Crystal; Space group; Functional; Remark; Mixing energy relative to SnAu2InBi and SnAg2InBi in the P3m1 structure [meV/atom]
Bi2In2Au3AgSn2; P3m1; PET-MAD-S 1.6 (machine-learned potential); doubtful: the cell and its end members may not have kept one structure; 3.253